When the band of the B-O stretch of O bonded to B and Hf (mixed with the B-O stretch of OH bonded to B and Hf; B-O stretch of O bonded to B and Si; one mode per cell) at the reacting site after the step B-O-H* + HfCl4 → B-O-HfCl3* + HCl (earlier: BCl3 binds at O-H and loses Cl as HCl, then H2O replaces the grafted group's Cl with OH, releasing HCl (twice)) on Q³ α-cristobalite SiO2(101) surface (4.9 SiOH nm⁻²) (cell covering 1.6 square nanometres) is calculated with GGA-PBEsol (remark: the product may have lower forms), the bond length averaged over the stretching bonds is 1.353 Å.
When the band of the Si-H stretch of SiH bonded to three Si (the higher in wavenumber of 2 such; one mode per cell) at the reacting site after the step H2O(g) → OH* + H* (at two bonded surface atoms (bare Si and bare Si)) on otherwise hydrogen-terminated Si(110) surface (cell covering 1.3 square nanometres) is calculated with GGA-PBEsol (remark: the product may have lower forms), the bond length averaged over the stretching bonds is 1.509 Å.
When the band of the symmetric N-C stretch of CH3 bonded to N (one mode per cell) at the reacting site after the step N-Hf(NH2)(NMe2)2* + NH3 → N-Hf(NH2)2(NMe2)* + HNMe2 (earlier: Hf(NMe2)4 binds at N-H and loses NMe2 as HNMe2, then NH3 replaces the grafted group's NMe2 with NH2, releasing HNMe2) on β-Si3N4(0001) surface terminated with 6.0 NH2 and 6.0 NH per nm² (cell covering 1.5 square nanometres) is calculated with GGA-PBEsol (remark: another conformer than in r2SCAN+rVV10; the product may have lower forms), the bond length averaged over the stretching bonds is 1.442 Å.
We ran r2SCAN+rVV10 on the band of the Si-O stretch of O bonded to Ga and Si (mixed with the Ga-O stretch of O bonded to Ga and Si; one mode per cell) at the reacting site before the step O-H* + O-SiH3* → (O)2SiH2* + H2 (earlier: SiH3(NiPr2) binds at O-H and loses NiPr2 as HNiPr2) on amorphous InGaZnO4 with 6.9 OH per nm² (1.2 nm² cell) (remark: one small patch, and a learned potential made the glass) and found that its bond length averaged over the stretching bonds is 1.620 Å, its Cartesian spring constant between the bonded atoms along the internuclear axis is 28.8 eV/Å² and its assigned motion's contribution to the vibrational band is 61 %.